First-principles data

In experiments on SnMg2 (Fm-3m) at ambient pressure, the melting point is 770 °C. With r²SCAN, we obtain for antifluorite SnMg2 in Fm-3m, No. 225 (at a pressure of 1.5 GPa) a melting point of 1109 K.

As measured, MgO (Fm-3m) has a melting point of 3072 K (approximate). Calculations on periclase (MgO) with r²SCAN yield a melting point of 3125 K.

In the lab, SnTe (rock salt, Fm-3m) at ambient pressure shows a melting point of 807 °C. With PBEsol, we obtain for cubic SnTe (at a pressure of 1.5 GPa) a melting point of 978.8 K.

In the lab, LiBr (cubic, Fm-3m) at ambient pressure shows a melting point of 825 K. With r²SCAN, we obtain for rock salt LiBr (at a pressure of 1.5 GPa) a melting point of 1061 K.

In the lab, Li2O (Fm-3m) shows a melting point of 1427 °C, or 1700 K (antifluorite). Calculations on cubic Li2O in Fm-3m, No. 225 with r²SCAN yield a melting point of 1583 K.

In experiments on PbFCl (P4/nmm), the melting point is 874 K (PbFCl type). With PBEsol, we obtain for matlockite (PbFCl) in P4/nmm, No. 129 a melting point of 694.9 K.

When PbSe (Fm-3m) is measured, the melting point is 1062 °C (rocksalt). With PBEsol, we obtain for B1 PbSe a melting point of 1274 K.

Measurements on RbCl (Fm-3m) at ambient pressure find a melting point of 715 °C. With r²SCAN, we obtain for rock salt RbCl (at a pressure of 0.5 GPa) a melting point of 985.5 K.

In experiments on CsI (Pm-3m), the melting point is 620 °C. With r²SCAN, we obtain for CsCl-type CsI in Pm-3m a melting point of 695.5 K.

As measured, CsCl (Fm-3m) has a melting point of 646 °C (β, NaCl type). Calculations on NaCl-type CsCl with r²SCAN yield a melting point of 791.1 K.